Simulation summary

With DFT-r2SCAN, we obtain for Mg1 Mn1 Pb1 (space group P4/nmm) a density ρ of 7.20 g/cm3, a formation energy with respect to competing phases of 47 meV/atom, a cohesive energy of the solid of 2.63 eV per atom and a density of states at the Fermi level of 0.39 per eV per atom. Calculations on Pt3 Rh1 Te6 (space group R3m) with r2SCAN+rVV10 yield a density ρ of 10.14 g/cm3, a formation energy with respect to competing phases of 12 meV/atom, a cohesive energy of the solid of 4.34 eV per atom and a density of states at the Fermi level of 0.41 per eV per atom.